We ran HSE06 (partly with r2SCAN force constants) + T-matrix and Boltzmann transport on interstitial P in diamond-cubic Ge (defects of charge -1 at 1×10²⁰ cm⁻³, 300 K, single-mode relaxation time approximation, no scattering by free electrons or holes) (remark: the same calculation in r2SCAN missed its lab check on dopants that give free carriers; rough, as its electronic state depends on the k-points; rough, as an atom is too loosely held to be harmonic) and found that its frequency at which the cumulative κL reaches 50% of its total is 0.96 THz and its MFP at the 50% point of the phonon thermal conductivity accumulation function is 1200 nm. When a Re-for-Si substitution in 3C-SiC [F4̄3m] (300 K, defect conc. 1E20/cm3, q = +1, 2 unpaired e⁻, relaxation-time approx., excl. free-carrier scattering) is calculated with r2SCAN + T-matrix and Boltzmann transport (remark: this method missed its lab check on dopants that give free carriers; the defect's scattering is probably a little low; leaves out scattering by the defect's spin or reorientation), the frequency at which the cumulative κL reaches 50% of its total is 6.0 THz and the MFP at the 50% point of the phonon thermal conductivity accumulation function is 120 nm.